Within r2SCAN+rVV10 shifted to the HSE06 gap, KNaNbBr6 (P-31c) is found to have a calculated energy difference ΔE (absorption onset minus band gap) of 0.19 eV, a photon energy hν at the 10 per micron onset of direct absorption of 3.53 eV, an α at 589 nm (direct transitions only) of 0.00 per μm and an ideal solar cell efficiency for a 0.5 μm thick absorber with direct absorption only of 10.4 %.
Within r2SCAN + spin-orbit coupling, triclinic C₁₀H₁₄N₂O₅ (P1) is found to have a spin-splitting energy ΔE (VB) of 0.00 meV and a conduction-band spin splitting Δ_c of 0.00 meV.
Within r2SCAN+rVV10, triclinic Mn₃Sb₄(N₂H₄)₂(OH)₂S₈ (P1̄) is found to have a single-crystal elastic constant C45 of 3.2 GPa, a single-crystal elastic constant C46 of -2.8 GPa and a single-crystal elastic constant C56 of -1.3 GPa.
Within DFT (r2SCAN), monoclinic Sr₃Zn₂Ge₂ (C2/m) is found to have a bulk modulus K of 39 GPa.
monoclinic CuMoO₃F₂ (P2₁/m) was studied in r2SCAN+U, where its magnetization M equals 0.0 μ_B/atom.
trigonal CoN₂F₂ (P3̄m1) was studied in r2SCAN+rVV10, where its Co 3d orbital occupancy per atom equals 7.2, its cobalt 3d band centre (filled states only, valence band top at zero) equals -1.86 eV, its N 2p orbital occupancy per atom equals 3.0, its nitrogen 2p band centre (filled states only, valence band top at zero) equals -6.23 eV, its F 2p orbital occupancy per atom equals 5.7 and its fluorine 2p band centre (filled states only, valence band top at zero) equals -5.18 eV.
cubic InGa₇Sb₈ (F4̄3m) was studied in r2SCAN+rVV10, where its single-crystal elastic constant C11 equals 84.5 GPa, its single-crystal elastic constant C12 equals 38.9 GPa and its single-crystal elastic constant C44 equals 41.2 GPa.
orthorhombic Cs₂ZnSn (Cmcm) was studied in DFT (r2SCAN), where its calculated lowest direct energy gap with spin–orbit effects equals 0.88 eV.